| Crystal | Space group | Case | Theory | Remark | Result |
|---|---|---|---|---|---|
| Ga$_{4}$P$_{2}$AsSb | P$\bar{4}$m2, no. 115 | neutral antisite As on the P sublattice, 32-atom supercell | DD-r²SCANH | - | calculated widest gap near the Fermi level 1.278 eV; calculated gap between filled and empty levels 1.278 eV |
| wurtzite GaP | - | Ti dopant on a Ga site, 1 of 18 replaced | BLYP | doubtful: it includes the strain energy of another functional's geometry | substitution energy 0.0 eV |
| PdSnSe$_{4}$ | C2/m, no. 12 | neutral Se vacancy (next to 1 Pd and 2 Sn), 36-atom supercell | r²SCAN+D3(BJ) | - | mean outward shift of the defect site's first shell of neighbours 0.128 Å; largest shift of a host atom 0.376 Å |
| Ba$_{2}$ThAg$_{2}$Se$_{5}$ | C2/m, no. 12 | - | GGA-PBEsol | - | hole mass (harmonic mean over directions) 0.479 m_e; shear modulus (Hill average) 19.38 GPa; Young's modulus (Hill average) 50.62 GPa; Poisson's ratio (Hill average) 0.306; longitudinal speed of sound in a polycrystal 3.214 km/s |